Computed values

formula, case, functional, remark, result
freestanding Al2O3 thin film with (001) surfaces and 6 cation layers derived from the bulk θ structure (C2/m), "indexed with a = 11.8 Å, b = 2.9 Å, c = 5.6 Å, (2×1) slab, each surface with 3 adsorbed H2O per 34 Å²", one-shot HSE06 on r²SCAN+rVV10 orbitals and geometries, not checked against measurements; some molecules are loosely bound and turn easily; sensitive to the arrangement of H; the k-mesh can miss a band edge, "electron affinity (EA) from the bulk conduction band minimum, higher-vacuum-level face 1.66 eV; electron affinity (EA) based on the bulk conduction band edge, on the side where the vacuum level is lower 1.18 eV"
"substrate-free GeO2 film (tetragonal rutile, P42/mnm) with (101) orientation and 6 layers of cations", "uncapped, biaxial strain: -2%", r²SCAN+rVV10, not checked against measurements, "mean cation Bader charge QB in cation layer 1 from the surface, averaged over the upper and lower faces 2.48 e; mean cation Bader charge QB in cation layer 2 from the surface, averaged over the upper and lower faces 2.60 e; mean cation Bader charge QB in cation layer 3 from the surface, averaged over the upper and lower faces 2.61 e"